According to r2SCAN+rVV10, the reaction AsH3 → AsH2* + H* on Ge(100) (2×1) reconstructed surface with every dimer atom capped by one H (1.28 nm² cell) has an As–Ge separation at the saddle point for the bond that forms of 2.48 Å, a H–Ge separation at the saddle point for the bond that forms of 2.08 Å, a dTS(As–H) of the bond cleaved in the reaction of 1.60 Å and a lower bound on the imaginary frequency of the transition state of 764 cm^-1.